{"compound": "InGaZnO4 quenched into the amorphous state at 3 K ps⁻¹", "system": "Ga atom (bonded to 4 O; 2.71 Å from the defect) at an O vacancy holding one H (charge +1; as H on metal; the missing O was bonded to 3 Ga; nearest metals Ga at 1.6 Å, Ga at 2.1 Å, Ga at 2.7 Å, Ga at 2.8 Å and In at 3.3 Å)", "method": "r2SCAN meta-GGA", "remark": "not checked against measurements; a learned potential made the glass; includes a lasting rearrangement of the glass; without the cell's charged background, about 0.2 eV higher per unit of positive charge; with the core hole its sign may differ", "Ga 1s binding energy shift in the initial-state approximation, relative to the Ga mean in the pristine film [eV]": 0.15, "defect-induced initial-state shift in the Ga 1s binding energy of the same atom [eV]": 0.10}